Computed values

| Crystal | Symmetry | Theory | Mean distance between the tantalum site and the 4 closest atoms [Å] |
|---|---|---|---|
| VTaMg4As6 | Cm, #8 | r2SCAN meta-GGA | 2.463 |